a free-standing (110) film of 6 cation layers cut from rutile (P42/mnm) TiO2, 2×1 cell, bare, doped with 1 Ce for Ti per 38 Å² cell, dopants in the second cation layer
functional: one-shot HSE06 on r²SCAN+rVV10 orbitals and geometries
remark: the same calculation in r2SCAN+rVV10 missed its lab check
E_seg of Ce from mid-film, negative = favorable: -0.085 eV per Ce